First-principles data

- nickel (Ni) (space group Fm3̄m), F trapped at a vacancy, FM, F coordinated by 9 Ni: RPBE (remark: rough, from a coarse k-mesh) relaxation volume 2.0 Å³